LAK gives Ge₂BiSbTe₅ (space group Cm, monoclinic) (remark: doubtful: it includes the strain energy of another functional's geometry) a mixing energy relative to Ge₂Sb₂Te₅ and Ge₂Bi₂Te₅ in the Cm structure of 4.250 meV/atom.